First-principles data

Q: What does rev-vdW-DF2//r2SCAN+rVV10 give for the reaction Mo(NtBu)2(NMe2)2 → Mo(NtBu)2(NMe2)* + NMe2* (Mo(NtBu)2(NMe2)2 = bis(tert-butylimido)bis(dimethylamido)molybdenum) at a full inhibitor layer of butylphosphonic acid (bound by BuPO3H2 → PC4H10O3* + ½ H2; 5.4 per nm²) on bare W(110) (1.48 nm² cell) (remark: not checked against measurements; a surface atom is drawn up, over an unknown barrier; from a constrained structure, not a true saddle; its electronic state is in doubt)?
A: The transition-state energy referenced to the reactants at infinite separation is 10.90 eV, the activation energy from the adsorbed state is 11.52 eV and the ΔETS, inhibited minus uninhibited surface, each at its best site is 15.65 eV.

Task: estimate the RPBE//rev-vdW-DF2 result for the reaction cyclo[C(C)CCHCHCH]* → cyclo[CCCHCHCH]* + C* on Al/Ni-terminated NiAl(110).
Answer: barrier height from the adsorbed reactant to the transition state 0.83 eV